Simulation summary

Task: estimate the r2SCAN+rVV10 result for a SrRuO$_{3}$/t-PbTiO$_{3}$ (P4mm)/SrRuO$_{3}$ (001) junction with RuO$_{2}$-terminated electrodes at zero bias (short circuit) (25 cation planes thick, ending in PbO, cubic perovskite SrRuO3 strained to fit the film, abrupt single-domain model, planes counted from the interface that the polarization points away from) (remark: not checked against measurements).
Answer: DOS at the Fermi level in cation layer 19 2e-06 per eV per cation, DOS at the Fermi level in cation layer 20 7.6e-05 per eV per cation, DOS at the Fermi level in cation layer 21 5.9e-05 per eV per cation, DOS at the Fermi level in cation layer 22 0.0026 per eV per cation, DOS at the Fermi level in cation layer 23 0.0032 per eV per cation and DOS at the Fermi level in cation layer 24 0.036 per eV per cation